Simulation summary

We ran DFT (r2SCAN) on zirconium vacancies in monoclinic zirconia (defect charge of -4) (remark: a lower structure may have been missed; this charge state may not be the stable one) and found that its shortest vacancy–O distance is 2.17 angstrom, its distance of the 2nd closest O atom from the vacancy site is 2.20 angstrom, its distance of the 3rd closest oxygen atom from the vacancy center is 2.36 angstrom, its vacancy–O distance (4th nearest O atom) is 2.43 angstrom, its distance of the 5th through 6th closest oxygen atoms from the vacancy center is 2.46 angstrom and its vacancy–O distance (7th nearest O atom) is 2.49 angstrom.